Simulation summary

DFT (r2SCAN) gives amorphous SiO2/HfO2 with an oxide layer of 50% Ge and 50% V (remark: a learned potential made the glass) an added thickness of 3.21 Å and an energy per cation from its crystalline oxide of 0.047 eV. DFT (r2SCAN) gives the a-SiO2/a-HfO2 interface with Sr–Y oxide interlayer (cation ratio 75:25) (remark: a learned potential made the glass) an added thickness of 2.50 Å and an energy per cation from its crystalline oxide of -0.836 eV. DFT (r2SCAN) gives the a-SiO2/a-HfO2 interface with Cs–Al oxide interlayer (cation ratio 75:25) (remark: a learned potential made the glass) an added thickness of 3.48 Å and an energy per cation from its crystalline oxide of -1.29 eV. DFT (r2SCAN) predicts that the a-SiO2/a-HfO2 interface with Be–Zr oxide interlayer (cation ratio 50:50) (remark: a learned potential made the glass) has an added thickness of 1.89 Å and an energy per cation from its crystalline oxide of 0.390 eV. DFT (r2SCAN) predicts that the a-SiO2/a-HfO2 interface with In–Nb oxide interlayer (cation ratio 75:25) (remark: a learned potential made the glass) has an added thickness of 2.61 Å and an energy per cation from its crystalline oxide of 0.236 eV. DFT (r2SCAN) predicts that the a-SiO2/a-HfO2 interface with Po–Ra oxide interlayer (cation ratio 50:50) (remark: a learned potential made the glass) has an added thickness of 3.46 Å and an energy per cation from its crystalline oxide of -0.815 eV.